compound; symmetry; system; theory; remark; result
Al2Ba3Sn2; Immm; r2SCAN structure, axes a < b < c; r2SCAN; -; average Fermi velocity 4.04 ×10⁵ m/s
cubic Dy2O3; -; interstitial N, with the pure elements as reservoirs; r2SCAN with HSE06 band edges; "a lower state may be missing; the guest's 4f shell is frozen; not checked against measurements"; "defect formation energy with EF halfway between the VBM and CBM 3.91 eV; most stable charge state with the Fermi level at midgap 0.00 e"
amorphous SiO2 of ordinary density, built by bond switching; -; one Ar atom, at one cell's lowest site, centred 3.2 Å from the nearest atom of the undisturbed glass, closest contact Ar to O 3.22 Å, at rest; r2SCAN+rVV10; the glass is a bond-switching model; "Bader atomic charge Q(Ar) 0.00 e; max. glass-atom displacement 0.03 Å; strain energy stored in the glass 0.00 eV"
clean TiN(100); -; "reaction MoF6 → MoF5* + F* at a full inhibitor layer of 3-hexyne (bound by hexyne → C6H9* + ½ H2; 2.8 per nm²), 1.78 nm² cell, gas at 10 Pa"; transition-state theory on rev-vdW-DF2//r2SCAN+rVV10; "not checked against measurements; its electronic state is in doubt; no saddle was found; the products lie above the transition state; with estimated vibrations"; lg(rf / s⁻¹) per site, reverse reaction excluded, T = 400 °C 4.1
clean Mo(110) surface; -; C atom (bonded to 3 H and S) of intact adsorbed MeSO3H, coverage 0.89 per nm²; r2SCAN ΔSCF on r2SCAN+rVV10 geometries; "its lab check passed, but had no case like this; at best metastable, as a reacted form is lower; the hole is probably overscreened in this small cell; a charge-transfer final state, so the main line may lie higher"; Fermi-referenced C 1s XPS binding energy calibrated to a single measured peak 287.29 eV
the reactant complex of the gas-phase addition MoOCl3 + CH3OH → Mo(CH3O)(OH)Cl3; -; doublet; ωB97X-D3(BJ); -; "entropy with respect to the infinitely separated reactants (298 K, 1 bar) -170.0 J/(mol K); net Hirshfeld charge on the first reactant moiety -0.23 e; net spin population (α − β) on the first reactant moiety 0.98"
bare Cu(100); -; ordered monolayer of the thiol C8H18S (R-SH → RS* + ½ H2, R = octyl), 5.26 molecules per nm², 2 per cell; optB88-vdW on rev-vdW-DF2 geometries; "not checked against measurements; without the metal adatoms that real thiolates bind"; ΔE_rxn per molecule (vs uncoated surface + gas, negative if favourable) -2.21 eV
Si2Ta; P6222; Co substituting for Si; RPBE + defect scattering theory; "not checked against measurements; it's magnetic in only some functionals"; average residual resistivity per at.% over crystal directions, dilute limit 71.5 μΩ cm per at.%
free-standing (01-11) film of 6 cation layers cut from hexagonal (P-3m1) La2O3; -; indexed on a 3.9 × 3.9 × 6.1 Å cell, 2×1 cell, with 3 H2O taken up on each face per 55 Å² cell; one-shot HSE06 on r2SCAN+rVV10 orbitals and geometries; the same calculation in r2SCAN+rVV10 missed its lab check; "γ_surf (mean of both faces, relative to the crystal and free H2O at 0 K) -0.36 J/m2; integral adsorption energy per H2O, starting from the uncovered film (negative for exothermic uptake) -1.177 eV"
amorphous multicomponent oxide with In, Ga and Zn cations in a mole ratio of 4:2:3; -; Zn atom (bonded to 4 O at 1.93 to 2.02 Å), defect-free, quenched sample 6; HSE06 on r2SCAN geometries; "such values missed their lab check; a learned potential made the glass; the sign means little, as η is near 1"; electric quadrupole interaction constant C_Q(⁶⁷Zn) -14.5 MHz
P substituting for Sc at the coincidence interface of Al3Sc(111) with two sheets of graphene; -; one solute atom per 0.87 nm², matched at 3:16 surface cells, rotated by 30°, graphene strained by 1.8% and 1.8%; RPBE+D4; "not checked against measurements; an idealized interface, with no sites tried inside the graphene; the solute relaxes over 1 Å off that site"; segregation energy at the most stable site, relative to a substitutional site in bulk Al3Sc (negative = favorable segregation) -1.29 eV
O-site F dopant in amorphous InGaZnO (In/Ga/Zn = 2/1/3); -; at an O site originally bonded to Zn at 1.98 Å, Zn at 2.02 Å, In at 2.07 Å, In at 2.23 Å, Fermi level at the conduction band minimum, against ½F2 and ½O2; HSE06; "a learned potential made the glass; not checked against measurements; one site in one model; includes a lasting rearrangement of the glass"; E^f (q = -1) 1.88 eV
4H-polytype SiC, (000-1) surface with bilayer steps, remaining dangling bonds terminated by H; -; reaction F* + H* → HF(g) (recombinative desorption) at two neighbouring atoms of a step's edge (Si-F and Si-H), 2.62 nm² cell; HSE06-D3(BJ)//r2SCAN+rVV10; "not checked against measurements; a structure isn't fully relaxed; its electronic state is in doubt"; reaction energy ΔEr to the isolated products 4.62 eV
single rhodium adatom on a bare MgO(100) surface; -; -; r2SCAN+rVV10; this method missed its lab check on barriers; surface migration energy by the hopping mechanism, easiest direction 0.139 eV
t-O2Zr; -; Si substituting for O; DD-RSH-CAM; this charge state isn't settled; "nearest-neighbour distance dNN of Si (neighbour: Zr), charge -4 2.42 Å; distance of the Si atom from the lattice site, charge -4 0.70 Å"
amorphous multicomponent oxide with In, Ga and Zn cations in a mole ratio of 3:1:1; -; "Zn atom (neighbours O at 2.03, 2.03, 2.04 and 2.09 Å; nearest metal Zn at 3.14 Å; 4.59 Å from the defect) at an O vacancy (charge +1; the missing O was bonded to 2 In and 1 Ga; nearest metals Ga at 1.8 Å, In at 2.0 Å, In at 2.9 Å, In at 3.3 Å and Zn at 3.3 Å)"; LAK on r2SCAN geometries; "a learned potential made the glass; this form is never the stable one in HSE06"; "s-projected atomic spin population (PAW sphere) 0.009 electrons; p-electron spin moment of the atom within its PAW sphere 0.006 electrons; d-orbital spin population in the atom's PAW sphere 0.002 electrons"
Al3Ta; I4/mmm; Ta self-interstitial, D022 structure; PBEsol; "the same calculation in r2SCAN missed its lab check on diffusion in compounds; its lowest form is Ta on Al's site plus Al interstitial"; "basal-plane migration energy 2.21 eV; activation energy for diffusion in the basal plane (formation + migration), stoichiometric crystal at 300 °C 7.48 eV; diffusion barrier within the basal plane with the lowest metastable state along the pathway as the energy zero 1.64 eV; ETS for migration within the ab plane, with the unreconstructed defect as the energy zero 0.68 eV; activation energy for migration along [001] 2.26 eV; Q∥c (formation plus migration), stoichiometric crystal at 300 °C 7.53 eV"
CH adsorbed on Si-terminated C54-TiSi2(111); -; -; RPBE//rev-vdW-DF2; the same calculation in rev-vdW-DF2 missed its lab check; formation energy referenced to gas-phase CH4 and H2 1.54 eV
adsorbate-free (111) surface of CoSi2 with Si/Co/Si as its top three atomic layers; -; "surface Co atom (bonded to 7 Si, and to C of the adsorbate; 0.4 Å below the adsorbate-free surface's top heavy atom) beside intact adsorbed CF2, coverage 0.91 per nm²"; RPBE ΔSCF on r2SCAN+rVV10 geometries; "its lab check passed, but had no case like this; its calibration, in a metal, may not carry over; at best metastable, as a reacted form is lower"; Fermi-referenced Co 2p3/2 XPS binding energy calibrated to a single measured peak 778.56 eV
freestanding (100)-oriented HfO2 thin film 6 cation layers thick, cut from the ferroelectric orthorhombic Pca2_1 phase; -; polar axis c, at +1.5% biaxial strain, bare; LDA on r2SCAN+rVV10 geometries; "not checked against measurements; it may have no barrier to the lower form; only metastable"; "γ_surf (mean of both faces, relative to the equally strained crystal) 1.90 J/m2; ΔE vs. unstrained bulk m-phase (P21/c) 602.7 meV per cation; vacuum-level difference ΔE_vac between the two sides (absolute value) 0.00 eV"
Ru(C6H6)(ads) on Ru(10-11); -; -; RPBE//rev-vdW-DF2; the same calculation in rev-vdW-DF2 missed its lab check; formation energy w.r.t. Ru(s) + CH4(g) + H2(g) 7.31 eV
InLaPd2; P63/mmc; r2SCAN structure; r2SCAN with spin–orbit coupling + Boltzmann transport with a constant relaxation time; the same calculation in r2SCAN missed its lab check on Hall coefficients for a constant mean free path; "ordinary Hall coefficient for B ∥ a and ωcτ ≪ 1 at 295 K (RH < 0 for electrons) -1.39 ×10⁻¹⁰ m³/C; RH (ordinary, B → 0, B ∥ c, T = 295 K, negative if electron-like) -1.15 ×10⁻¹⁰ m³/C; direction-averaged ordinary low-field Hall coefficient RH at 295 K (negative for electrons) -1.31 ×10⁻¹⁰ m³/C"
gas-phase electron–BCl2(AsH3) collision process yielding the BCl(AsH3)⁺ fragment ion, a neutral Cl atom and 2 free electrons; -; -; CCSD(T)//ωB97X-D3(BJ); not checked against measurements; thermodynamic energy threshold E_thr at 0 K 11.07 eV
stepped H-covered Si(001)-(2×1) with SB steps of the nonrebonded type; -; reaction SiH3(g) + H* → SiH4(g) (abstraction by a radical) at a surface Si atom at a step's edge, 4.73 nm² cell; transition-state theory on r2SCAN+rVV10; "this method missed its lab check on barriers; a barrierless path may exist"; "log₁₀ of the rate of crossing the barrier from the gas, per free site, in s⁻¹, at p = 1 Torr and T = 400 °C 4.5; log₁₀ of the rate of crossing the barrier from the gas, per free site, in s⁻¹, at p = 1 Torr and T = 600 °C 4.4; log₁₀ of the rate of crossing the barrier from the gas, per free site, in s⁻¹, at p = 1 Torr and T = 800 °C 4.3; log₁₀ of the rate of crossing the barrier from the gas, per free site, in s⁻¹, at p = 1 Torr and T = 1000 °C 4.3"